Calculated properties

- Cu2MgSiSeS3 (space group Cm): DFT-r2SCAN (remark: signs depend on the cell's orientation) piezoelectric charge coefficient d31 2.7 pC/N, piezoelectric charge coefficient d32 -4.1 pC/N, piezoelectric charge coefficient d33 2.2 pC/N, piezoelectric charge coefficient d35 -0.6 pC/N
- Sn2SeS3 (space group Pm, #6): r2SCAN+rVV10 and r2SCAN (remark: signs depend on the cell's orientation) piezoelectric charge coefficient d31 0.0 pC/N, piezoelectric charge coefficient d32 0.8 pC/N, piezoelectric charge coefficient d33 -0.8 pC/N, piezoelectric charge coefficient d35 3.2 pC/N